Computed values

| crystal | case | theory | remark | result |
|---|---|---|---|---|
| anatase O2Ti | point defect In_{Ti} | DD-RSH-CAM | this charge state isn't settled | nearest-neighbor In-O distance (charge state +3) 2.02 Å; In displacement from the ideal lattice site, charge state +3 0.16 Å; nearest-neighbor In-O distance (charge state +2) 2.03 Å; In displacement from the ideal lattice site, charge state +2 0.14 Å; nearest-neighbor In-O distance (charge state 0) 2.07 Å; In displacement from the ideal lattice site, charge state 0 0.03 Å |
| otherwise clean Si(001)-2×1 | reaction F* + H* → HF(g) (recombinative desorption) at neighbouring atoms of two dimers in one row (Si-F and Si-H), 2.36 nm² cell | r²SCAN+rVV10 | - | ZPVE correction to the activation barrier -0.07 eV; ZPE contribution to the reaction energy, taken to the separated products -0.05 eV |